{"formula": "Hf substituting for one Si atom at a depth of 1.9 Å in Si-terminated NbSi2(10-12)", "xc": "rev-vdW-DF2", "remark": "this method missed its lab check on pure metals", "E_sub (Hf replacing Si, solid Hf and Si as references) [eV]": 1.55, "ΔE_seg (this site minus the equivalent site at 4.1 Å depth) [eV]": 0.11}
{"formula": "As in place of one N atom in the top plane of the N-terminated ε-TaN(10-11) surface", "case": "As relaxes off the site", "xc": "r2SCAN+rVV10 on rescaled rev-vdW-DF2 geometries", "remark": "the same calculation in rev-vdW-DF2 missed its lab check on pure metals; metastable, as the impurity lies lower away from the site", "substitution energy (As taken from gaseous AsH3 minus 3/2 H2, N returned to gaseous NH3 minus 3/2 H2) [eV]": -0.43, "ΔE_seg (this site minus the equivalent site at 4.8 Å depth) [eV]": -5.26}
{"formula": "Mg substituting for one Al atom at a depth of 5.4 Å in Al-terminated Al3Ti(110)", "xc": "RPBE on rescaled rev-vdW-DF2 geometries", "remark": "the same calculation in rev-vdW-DF2 missed its lab check on pure metals", "E_sub (Mg replacing Al, solid Mg and Al as references) [eV]": 1.09}
{"formula": "one O atom filling a monovacancy 2.2 Å beneath the W(110) surface", "case": "O relaxes off the site", "xc": "BEEF-vdW on rescaled rev-vdW-DF2 geometries", "remark": "the same calculation in rev-vdW-DF2 missed its lab check on pure metals", "E_f(O_W) referenced to H2O(g) − H2(g) and solid W [eV]": 3.38, "ΔE_seg (this site minus the equivalent site at 4.4 Å depth) [eV]": -0.10}
{"formula": "Si substituting for one Al atom at a depth of 4.0 Å in Al-terminated Al3Ta(110)", "xc": "RPBE on rescaled rev-vdW-DF2 geometries", "remark": "the same calculation in rev-vdW-DF2 missed its lab check on pure metals", "E_sub (Si replacing Al, solid Si and Al as references) [eV]": 0.14}
{"formula": "one Ti atom filling a monovacancy 4.0 Å beneath the Rh(110) surface", "xc": "BEEF-vdW on rescaled rev-vdW-DF2 geometries", "remark": "the same calculation in rev-vdW-DF2 missed its lab check on pure metals", "E_sub (Ti replacing Rh, solid Ti and Rh as references) [eV]": -2.54, "ΔE_seg (this site minus the equivalent site at 5.2 Å depth) [eV]": -0.08}
{"formula": "Ir on Ta's site in amorphous Ru50Ta50", "case": "mean over sites", "xc": "PBEsol on r2SCAN geometries", "remark": "not checked against measurements; a learned potential made the glass; only 2 sites gave a value", "substitutional defect formation energy (bulk Ir and bulk Ta reservoirs) [eV]": -0.12}
{"formula": "Br in place of one Ru atom in the top plane of the Ru(0001) surface", "case": "Br relaxes off the site", "xc": "r2SCAN+rVV10 on rescaled rev-vdW-DF2 geometries", "remark": "the same calculation in rev-vdW-DF2 missed its lab check on pure metals", "substitutional formation energy E_f (μ_Br from gaseous HBr minus 1/2 H2, μ_Ru from bulk solid Ru) [eV]": -0.66, "ΔE_seg (this site minus the equivalent site at 4.2 Å depth) [eV]": -5.20}
{"formula": "Br in place of one Sc atom 2.6 Å below the Sc-terminated ScSi(010) surface", "case": "axes c < a < b, Br relaxes off the site", "xc": "rev-vdW-DF2", "remark": "this method missed its lab check on pure metals; run without spin, though it may be magnetic", "substitutional formation energy E_f (μ_Br from gaseous HBr minus 1/2 H2, μ_Sc from bulk solid Sc) [eV]": 3.58}
{"formula": "Zn in place of one Si atom in the top plane of the Si-terminated hexagonal MoSi2(10-11) surface", "xc": "BEEF-vdW on rescaled rev-vdW-DF2 geometries", "remark": "the same calculation in rev-vdW-DF2 missed its lab check on pure metals", "E_sub (Zn replacing Si, solid Zn and Si as references) [eV]": 0.63, "ΔE_seg (this site minus the equivalent site at 4.5 Å depth) [eV]": -0.36}
{"formula": "one iodine atom replacing a host atom 4.0 Å beneath the (0001) face of ferromagnetic cobalt", "xc": "r2SCAN+rVV10 on rescaled rev-vdW-DF2 geometries", "remark": "the same calculation in rev-vdW-DF2 missed its lab check on pure metals", "energy to replace cobalt with iodine, using ferromagnetic solid cobalt and gas-phase HI minus ½ H2 as reservoirs [eV]": 3.28}
{"formula": "substitutional Ir at the Ti site 1.8 Å below the Si-terminated C54-TiSi2(111) surface", "case": "axes a < b < c", "xc": "RPBE on rescaled rev-vdW-DF2 geometries", "remark": "the same calculation in rev-vdW-DF2 missed its lab check on pure metals; the clean surface is partly reconstructed", "E_sub (Ir replacing Ti, solid Ir and Ti as references) [eV]": 0.75, "ΔE_seg (this site minus the equivalent site at 4.7 Å depth) [eV]": -0.14}